First-principles data

According to r2SCAN, Zn on Ga's site next to interstitial H in wurtzite GaN in P63mc (charge 0, C3v symmetry, atom: the defect's H, with 1 N and 1 Zn as neighbours) has a valence angle ∠(N–H–Zn) of 180 degrees.